Task: estimate the rMS-RPBEl result for tetragonal Ta-W-Al compound Ta5W4Al (P4/mmm).
Answer: average DOS within approximately ±0.2 eV of the Fermi level 0.505 states/eV per atom

Q: What does HSE06+D3 give for monoclinic TlInCl6 (thallium indium chloride) (C2) (-2.4% biaxial strain in the (001) plane)?
A: The average electron effective mass is 0.85 m_e.